First-principles data

HSE run on Tl4C2Se5S in P1 (remark: doubtful: it includes the strain energy of another functional's geometry) finished: E_mix (ref. Tl2CS3 and Tl2CSe3, both C2/c) = -2.082 meV/atom